DFT results

Task: estimate the PBE+D3(BJ) result for Mg2PI (space group P3m1, no. 156).
Answer: E_form -0.7 eV per atom

Task: estimate the PET-OMat-S+D3(BJ) (machine-learned potential) result for BaPbZr2O6 (space group P4/mmm).
Answer: B_0 158 GPa

Task: estimate the LDA result for ordered GaAs0.75Sb0.25 (space group R3m, no. 160) (-2.4% biaxial strain parallel to (0001), zero out-of-plane strain).
Answer: strain energy E_s 14.94 meV/atom and mean in-plane stress σ_∥ (positive = tensile) -4.439 GPa

Task: estimate the SevenNet-l3i5 (machine-learned potential) result for Sn4Au2NiCo (space group C2/m, no. 12).
Answer: mean atomic volume 20 Å³ per atom

Task: estimate the r²SCAN result for hcp Co.
Answer: lowest optical phonon frequency at Γ (imaginary shown as negative) -260.4 1/cm

Q: What does GGA-PBE give for SnRuBa2O6 (space group P4/mmm, no. 123) (with the lattice vectors of Sr2RuSnO6)?
A: The magnetization M is 0.2 μ_B/atom.

Q: What does GGA-PBEsol give for TaVO4 (space group I41md, no. 109) (-2% (001) biaxial strain)?
A: The lattice parameter a is 6.494 Å, the cell length c is 6.048 Å, the density is 7.705 g cm⁻³, the nearest-neighbor distance averaged over all atoms is 1.945 Å, the shortest V nearest-neighbour distance is 1.924 Å and the maximum first-shell bond length around vanadium is 2.008 Å.

Q: What does LDA give for a sheet of SnMgO2 (-1% biaxial strain in its plane) (remark: doubtful: it relaxed to a cell whose proportions differ from the given one's by over 8%)?
A: The electron affinity is 3.2 eV.